| Compound | Symmetry | System | Functional | Remark | Result |
|---|---|---|---|---|---|
| beta-Si3N4 | P63/m | S on N's site, charge -3, on the N site with 3 Si at 1.73 to 1.74 Å, atom: Si with 3 N at 1.98 to 1.99 Å, 1 S at 2.20 Å and 2 Si at 2.45 Å, 1.2 Å from the defect | r2SCAN | - | Bader charge of Si (ground state) 2.38 e; change in the Bader charge of Si (from the perfect crystal) -0.70 e |
| quartz (O₂Si) | P3₂21 | N-for-O substitution adjacent to a S-for-O substitution, charge -1 | r2SCAN | - | Bader charge of Si (one atom 1.0 Å from the defect's centre) 3.07 e; Bader charge of O (mean over 2 atoms 2.3 Å from the defect's centre) -1.63 e; Bader charge of Si (one atom 2.4 Å from the defect's centre) 3.11 e; Bader charge of O (one atom 2.8 Å from the defect's centre) -1.61 e; Bader charge of Si (one atom 2.9 Å from the defect's centre) 3.17 e; Bader charge of O (one atom 3.2 Å from the defect's centre) -1.62 e |
| CoSi₂(111) without adsorbates, its outer trilayer consisting of one Co plane between two Si planes | - | surface Si atom (bonded to 3 Co and 2 Si, and to C of the adsorbate; level with the adsorbate-free surface's top heavy atom) beside intact adsorbed W(CO)6, coverage 0.91 per nm² | r2SCAN on r2SCAN+rVV10 geometries | partly dissociated, with a bond stretched by over 18%; at best metastable, as a reacted form is lower | Bader charge of Si (ground state) 0.90 e; Bader charge of Si (with the core hole, counting its charge) -0.03 e |
| 4H-CSi | - | N-for-C substitution adjacent to a F interstitial defect, 4H polytype, charge 0, on the C site with 4 Si at 1.89 Å | r2SCAN | - | Bader charge of Si (mean over 2 atoms 3.6 Å from the defect's centre) 2.71 e; Bader charge of C (one atom 3.8 Å from the defect's centre) -2.74 e; Bader charge of Si (mean over 2 atoms 4.1 Å from the defect's centre) 2.75 e |
| Si(100)-(2×1) with every dimer capped by one NH₂ and one H, the NH₂ groups aligned on one side of the row | - | surface Si atom (bonded to 3 Si, and to Cl of the adsorbate; 1.7 Å below the adsorbate-free surface's top heavy atom) beside reacted SiH2Cl2 (split into ClH4NSi (with NH2 from the slab, with no bond to the surface) and Cl (on Si)), coverage 0.85 per nm² | r2SCAN on r2SCAN+rVV10 geometries | other products may be lower | Bader charge of Si (ground state) 0.42 e; Bader charge of Si (with the core hole, counting its charge) -0.58 e |
| bare C54-TiSi2(001) | - | surface Si atom (bonded to 3 Si and 4 Ti, and to C of the adsorbate; 0.2 Å above the adsorbate-free surface's top heavy atom) beside intact adsorbed acetylacetone (enol), coverage 0.64 per nm² | r2SCAN on r2SCAN+rVV10 geometries | the thin slab distorts; the surface is metastable, as it has a lower form | Bader charge of Si (ground state) 0.17 e; Bader charge of Si (with the core hole, counting its charge) -0.54 e |
| bare Pnma-NiSi(010) (shortest cell edge along b) | - | surface Si atom (bonded to 4 Ni and Si, and to C of the adsorbate; 0.1 Å below the adsorbate-free surface's top heavy atom) beside intact adsorbed W(CO)6, coverage 0.89 per nm² | r2SCAN on r2SCAN+rVV10 geometries | the thin slab distorts; the surface is metastable, as it has a lower form; a bond of the surface opens | Bader charge of Si (ground state) 1.04 e; Bader charge of Si (with the core hole, counting its charge) 0.16 e |